* Ti4IrNi3Si4 in Pm, neutral Ni vacancy (site 1 of 3), 24-atom cell, from the pure elements: LDA (remark: doubtful: it includes the strain energy of another functional's geometry) defect formation enthalpy ΔHf 2.79 eV
* L12 Fe3Ni in Pm-3m: PBEsol formation energy 0.06 eV atom⁻¹
* beta-germanium nitride(0001), 7.7 Å slab: PBE0@PBE calculated Eg 2.81 eV
* TaWS3Se in P3m1, neutral sulfur-on-selenium antisite, cell size N_atoms = 24: LDA density of states within about 0.4 eV of the Fermi energy 0.351 states/eV per atom
* TiVGe2Si2 in F222, neutral germanium vacancy defect, relative to the pure elements, supercell of 36 atoms: r2SCAN defect formation enthalpy ΔHf 1.17 eV
* BaNa2S2(11-20) in P-3m1, 13.6 Å slab: MACE-MPA-0 (machine-learned potential) γ_surf 0.51 J/m^2
* gallium phosphide in P3m1, lead atom occupying a gallium lattice site, 1-in-18 replacement: PBE+D3(BJ) (remark: doubtful) net spin magnetisation per cell 0.384 Bohr magnetons, maximum atom-resolved spin moment 0.032 Bohr magnetons
* In2BiGaO6 in R3: PBE+D3(BJ) (remark: doubtful: it includes the strain energy of another functional's geometry) E_mix (ref. In3GaO6 and Bi3GaO6, both R3) 1.198 meV atom⁻¹
* BiSb in R3m, (11-20) surface, 13.3 Å film: PBEsol+D3 EA 4.32 eV
* K2BiSbTe4(010) in C2/m, 8.9 Å slab: PBEsol average nearest-neighbor distance ⟨dNN⟩ 3.017 Å, separation of the film's two opposite outermost atomic planes 7.061 Å, minimum atomic pair distance r_min 2.812 Å
* IrAl3(111) in Pm-3m, 11.1 Å slab: PBEsol average nearest-neighbor distance ⟨dNN⟩ 2.649 Å, separation of the film's two opposite outermost atomic planes 9.069 Å, minimum atomic pair distance r_min 2.617 Å
* WMo2, slab cut parallel to the (001) plane, slab thickness ca. 13 Å, Miller indices {110} referred to the underlying cubic lattice: PBE WF 4.54 eV
* magnesium oxide(110), 6.0 Å slab: PBE γ_surf 2.08 J/m^2 [expt.: MgO (Fm-3m): surface energy = 1.2 J/m² (experimental)]
* arsenic trioxide in P21/c, 2D sheet, number of layers: 2: PBE+D3(BJ) ionization potential 6.07 eV
* Si8C7Ge in Pm, N substituting for C (site 1 of 7), 7.14% N: PBEsol (remark: doubtful: the cells may differ in a second way, such as a distortion that only some of them made, so their differences needn't come from the stated change) density of states within about 0.4 eV of the Fermi energy 0.124 states/eV per atom
* AlB2N3 in Cm, neutral aluminum-on-boron antisite, relative to the pure elements, supercell of 36 atoms: PET-OMat-S (machine-learned potential) (remark: doubtful: it includes the strain energy of another functional's geometry) defect formation enthalpy ΔHf 1.33 eV
* lithium gallium selenide, slab cut parallel to the (11-20) plane, ~8 Å thick, indexed on the ordered crystal's axes: r2SCAN+D4 EA 4.32 eV
* ordered MgS0.5Se0.5(11-20) in R-3m, 9.4 Å slab: PBEsol ionization potential 4.89 eV
* SrH2, (111) film, about 10 Å thick, with Cl for the outermost H: PBE EA 4.29 eV
* ordered Na0.75Li0.25F in Pm-3m: r2SCAN (remark: doubtful: the cell and its end members may not have kept one structure) E_mix (ref. LiF and NaF, both Fm-3m) 51.98 meV atom⁻¹
* orthorhombic platinum silicide in Pnma, antimony atom occupying a silicon lattice site, 6.25% Sb substitution: PBEsol density of states within about 0.4 eV of the Fermi energy 0.262 states/eV per atom
* MgZnO2 in R-3m, (10-10) surface, 4.3 Å film: PBEsol ionization potential 4.13 eV
* TaWMo2P4 in Pmm2, boron atom occupying a phosphorus lattice site (next to 2 Mo and 4 Ta), 25% B substitution: WC density of states within about 0.4 eV of the Fermi energy 0.405 states/eV per atom
* ferroelectric LiNbO3 in R3c, W substituting for Nb, 1 in 8: SCAN (remark: doubtful: it includes the strain energy of another functional's geometry) energy of substitution 2.73 eV